First-principles data

| Crystal | Symmetry | Method | Result |
|---|---|---|---|
| Rh1 Ru2 | Cmcm, no. 63 | r²SCAN | electric field gradient (EFG) V_zz at rhodium nuclei 0.68 ×10²¹ V/m²; electric field gradient asymmetry η at the rhodium nucleus 0.55 |
| C16H22Cl2N2O6PdS2 | P-1, no. 2 | r2SCAN+rVV10 | electric field gradient (EFG) V_zz at nitrogen nuclei -3.94 ×10²¹ V/m²; electric field gradient asymmetry η at the nitrogen nucleus 0.09; magnitude of the N quadrupole coupling constant 1.95 MHz; highest N NQR frequency 1.50 MHz; electric field gradient (EFG) V_zz at sulfur nuclei -20.8 ×10²¹ V/m²; electric field gradient asymmetry η at the sulfur nucleus 0.40 |
| Al7 La1 | Fm-3m, no. 225 | r²SCAN | electric field gradient (EFG) V_zz at lanthanum nuclei 0.00 ×10²¹ V/m² |
| Hf1 Pd1 Zn11 | C2/m, no. 12 | r²SCAN | electric field gradient (EFG) V_zz at hafnium nuclei -4.41 ×10²¹ V/m²; electric field gradient asymmetry η at the hafnium nucleus 0.49; magnitude of the Hf quadrupole coupling constant 359 MHz; highest Hf NQR frequency 75.0 MHz; electric field gradient (EFG) V_zz at palladium nuclei -1.66 ×10²¹ V/m²; electric field gradient asymmetry η at the palladium nucleus 0.25 |
| GdCrI6 | C2 | r2SCAN+U+rVV10 | electric field gradient (EFG) V_zz at gadolinium nuclei 3.04 ×10²¹ V/m²; electric field gradient asymmetry η at the gadolinium nucleus 0.39; magnitude of the Gd quadrupole coupling constant 93.4 MHz; highest Gd NQR frequency 47.9 MHz; electric field gradient (EFG) V_zz at chromium nuclei -0.57 ×10²¹ V/m²; electric field gradient asymmetry η at the chromium nucleus 0.38 |
| Mg2 Pd3 Si1 | Cmmm, no. 65 | r²SCAN | electric field gradient (EFG) V_zz at silicon nuclei 0.18 ×10²¹ V/m²; electric field gradient asymmetry η at the silicon nucleus 0.09 |
| Ru1 Y5 | C2/m, no. 12 | r²SCAN | electric field gradient (EFG) V_zz at ruthenium nuclei -5.66 ×10²¹ V/m²; electric field gradient asymmetry η at the ruthenium nucleus 0.50; magnitude of the Ru quadrupole coupling constant 62.9 MHz; highest Ru NQR frequency 18.1 MHz |
| Ti3Ga2Al | C2/c | r²SCAN | electric field gradient (EFG) V_zz at gallium nuclei 5.66 ×10²¹ V/m²; electric field gradient asymmetry η at the gallium nucleus 0.56; magnitude of the Ga quadrupole coupling constant 23.4 MHz; highest Ga NQR frequency 12.3 MHz; electric field gradient (EFG) V_zz at aluminum nuclei 2.15 ×10²¹ V/m²; electric field gradient asymmetry η at the aluminum nucleus 0.21 |
| Ag1 Cl6 In1 K2 | P21/c, no. 14 | r2SCAN+rVV10 | electric field gradient (EFG) V_zz at indium nuclei 0.93 ×10²¹ V/m²; electric field gradient asymmetry η at the indium nucleus 0.43; magnitude of the In quadrupole coupling constant 17.3 MHz; highest In NQR frequency 2.85 MHz |
| Cs1 O12 P3 U2 | P21/c, no. 14 | r2SCAN+U | electric field gradient (EFG) V_zz at cesium nuclei 3.36 ×10²¹ V/m²; electric field gradient asymmetry η at the cesium nucleus 0.63; magnitude of the Cs quadrupole coupling constant 0.279 MHz; highest Cs NQR frequency 0.057 MHz |
| La8 Pt1 Rh2 Ru1 | P2/m, no. 10 | r²SCAN | electric field gradient (EFG) V_zz at ruthenium nuclei -5.48 ×10²¹ V/m²; electric field gradient asymmetry η at the ruthenium nucleus 0.50; magnitude of the Ru quadrupole coupling constant 60.9 MHz; highest Ru NQR frequency 17.5 MHz; electric field gradient (EFG) V_zz at rhodium nuclei 5.60 ×10²¹ V/m²; electric field gradient asymmetry η at the rhodium nucleus 0.89 |
| Na4ICl3 | P2/c | r2SCAN+rVV10 | electric field gradient (EFG) V_zz at iodine nuclei -3.19 ×10²¹ V/m²; electric field gradient asymmetry η at the iodine nucleus 0.99; magnitude of the I quadrupole coupling constant 53.0 MHz; highest I NQR frequency 14.0 MHz |
| Ba2 Pd3 Sn4 Zn1 | P-4m2, no. 115 | r²SCAN | electric field gradient (EFG) V_zz at barium nuclei 3.83 ×10²¹ V/m²; electric field gradient asymmetry η at the barium nucleus 0.62; magnitude of the Ba quadrupole coupling constant 21.9 MHz; highest Ba NQR frequency 11.6 MHz; electric field gradient (EFG) V_zz at zinc nuclei -1.01 ×10²¹ V/m²; electric field gradient asymmetry η at the zinc nucleus 0.00 |
| Ba1 Ce1 O8 V2 | P-3m1, no. 164 | r²SCAN | electric field gradient (EFG) V_zz at barium nuclei -15.8 ×10²¹ V/m²; electric field gradient asymmetry η at the barium nucleus 0.00; magnitude of the Ba quadrupole coupling constant 89.9 MHz; highest Ba NQR frequency 45.0 MHz; electric field gradient (EFG) V_zz at cerium nuclei -23.4 ×10²¹ V/m²; electric field gradient asymmetry η at the cerium nucleus 0.00 |
| Ag2 Ba1 Se2 | I4/mmm, no. 139 | r2SCAN+rVV10 | electric field gradient (EFG) V_zz at silver nuclei -1.14 ×10²¹ V/m²; electric field gradient asymmetry η at the silver nucleus 0.00; electric field gradient (EFG) V_zz at barium nuclei 0.83 ×10²¹ V/m²; electric field gradient asymmetry η at the barium nucleus 0.00; magnitude of the Ba quadrupole coupling constant 4.72 MHz; highest Ba NQR frequency 2.36 MHz |
| C1 Mn3 W3 | Fd-3m, no. 227 | r²SCAN | electric field gradient (EFG) V_zz at tungsten nuclei -12.1 ×10²¹ V/m²; electric field gradient asymmetry η at the tungsten nucleus 0.96; electric field gradient (EFG) V_zz at carbon nuclei 0.12 ×10²¹ V/m²; electric field gradient asymmetry η at the carbon nucleus 0.00 |
| Ag3 Sb4 V2 | P63/mmc, no. 194 | r²SCAN | electric field gradient (EFG) V_zz at silver nuclei 6.34 ×10²¹ V/m²; electric field gradient asymmetry η at the silver nucleus 0.77 |
| Ca3 Co1 O12 Se4 | I41/a, no. 88 | r2SCAN+U | electric field gradient (EFG) V_zz at cobalt nuclei -0.75 ×10²¹ V/m²; electric field gradient asymmetry η at the cobalt nucleus 0.00; magnitude of the Co quadrupole coupling constant 7.62 MHz; highest Co NQR frequency 1.63 MHz; electric field gradient (EFG) V_zz at selenium nuclei -34.8 ×10²¹ V/m²; electric field gradient asymmetry η at the selenium nucleus 0.08 |
| Sc5Nb2C5 | C2/m | r²SCAN | electric field gradient (EFG) V_zz at niobium nuclei -7.92 ×10²¹ V/m²; electric field gradient asymmetry η at the niobium nucleus 0.28; magnitude of the Nb quadrupole coupling constant 61.3 MHz; highest Nb NQR frequency 10.1 MHz |
| Cu3 Mg1 Sr3 | Cmcm, no. 63 | r²SCAN | electric field gradient (EFG) V_zz at magnesium nuclei 1.05 ×10²¹ V/m²; electric field gradient asymmetry η at the magnesium nucleus 0.23; magnitude of the Mg quadrupole coupling constant 5.06 MHz; highest Mg NQR frequency 1.50 MHz |
| La1 Pd1 Sc1 Se3 | P21/m, no. 11 | r²SCAN | electric field gradient (EFG) V_zz at lanthanum nuclei 6.20 ×10²¹ V/m²; electric field gradient asymmetry η at the lanthanum nucleus 0.49; magnitude of the La quadrupole coupling constant 30.9 MHz; highest La NQR frequency 6.45 MHz; electric field gradient (EFG) V_zz at scandium nuclei 0.90 ×10²¹ V/m²; electric field gradient asymmetry η at the scandium nucleus 0.95 |
| Sc5TiZn4 | P4/mmm | r²SCAN | electric field gradient (EFG) V_zz at titanium nuclei -0.27 ×10²¹ V/m²; electric field gradient asymmetry η at the titanium nucleus 0.00; magnitude of the Ti quadrupole coupling constant 1.62 MHz; highest Ti NQR frequency 0.347 MHz |
| Cl5 Nb1 S1 Tl2 | I4mm, no. 107 | r2SCAN+rVV10 | electric field gradient (EFG) V_zz at sulfur nuclei -7.82 ×10²¹ V/m²; electric field gradient asymmetry η at the sulfur nucleus 0.00; magnitude of the S quadrupole coupling constant 13.1 MHz; highest S NQR frequency 6.56 MHz |
| FrPd2Sb | Pmmn | r2SCAN+rVV10 | electric field gradient (EFG) V_zz at francium nuclei -33.4 ×10²¹ V/m²; electric field gradient asymmetry η at the francium nucleus 0.12; electric field gradient (EFG) V_zz at palladium nuclei 6.49 ×10²¹ V/m²; electric field gradient asymmetry η at the palladium nucleus 0.21; magnitude of the Pd quadrupole coupling constant 104 MHz; highest Pd NQR frequency 30.8 MHz |
| Cu2 La3 Pt2 Si4 | Immm, no. 71 | r²SCAN | electric field gradient (EFG) V_zz at copper nuclei 5.75 ×10²¹ V/m²; electric field gradient asymmetry η at the copper nucleus 0.38; magnitude of the Cu quadrupole coupling constant 30.6 MHz; highest Cu NQR frequency 15.6 MHz |
| Hf3FeCo8 | R3m | r²SCAN | electric field gradient (EFG) V_zz at iron nuclei -1.56 ×10²¹ V/m²; electric field gradient asymmetry η at the iron nucleus 0.00 |
| LaRu2Ge2 | I4/mmm | r²SCAN | electric field gradient (EFG) V_zz at lanthanum nuclei -18.4 ×10²¹ V/m²; electric field gradient asymmetry η at the lanthanum nucleus 0.00; magnitude of the La quadrupole coupling constant 91.6 MHz; highest La NQR frequency 19.6 MHz; electric field gradient (EFG) V_zz at ruthenium nuclei 3.92 ×10²¹ V/m²; electric field gradient asymmetry η at the ruthenium nucleus 0.00 |
| Ba2 Si4 Sr3 | P21/c, no. 14 | r²SCAN | electric field gradient (EFG) V_zz at barium nuclei 11.2 ×10²¹ V/m²; electric field gradient asymmetry η at the barium nucleus 0.77; magnitude of the Ba quadrupole coupling constant 63.8 MHz; highest Ba NQR frequency 34.9 MHz |
| Co2 Fe3 O24 P6 W1 | R3, no. 146 | r2SCAN+U | electric field gradient (EFG) V_zz at tungsten nuclei -34.5 ×10²¹ V/m²; electric field gradient asymmetry η at the tungsten nucleus 0.06 |
| double perovskite Sr2FeSbO6 | P21/c, no. 14 | r2SCAN+U | electric field gradient (EFG) V_zz at antimony nuclei 0.47 ×10²¹ V/m²; electric field gradient asymmetry η at the antimony nucleus 0.21; magnitude of the Sb quadrupole coupling constant 6.19 MHz; highest Sb NQR frequency 1.84 MHz |
| monoclinic SiP2O7 | P21/c | r²SCAN | electric field gradient (EFG) V_zz at silicon nuclei -0.46 ×10²¹ V/m²; electric field gradient asymmetry η at the silicon nucleus 0.77 |
| Ca2 Ge3 Ir4 Si1 | P-4m2, no. 115 | r²SCAN | electric field gradient (EFG) V_zz at calcium nuclei 0.67 ×10²¹ V/m²; electric field gradient asymmetry η at the calcium nucleus 0.29; magnitude of the Ca quadrupole coupling constant 0.660 MHz; highest Ca NQR frequency 0.140 MHz; electric field gradient (EFG) V_zz at silicon nuclei -2.04 ×10²¹ V/m²; electric field gradient asymmetry η at the silicon nucleus 0.00 |